## In at the Σ5 (001) twist GB in fcc Rh, energetically preferred site, 0.72 nm² of boundary area per solute atom
r2SCAN results
shortest In-Rh distance from the solute: 2.79 Å
Bader charge of the In solute: 0.79 e
Voronoi volume of the In solute: 16.1 Å³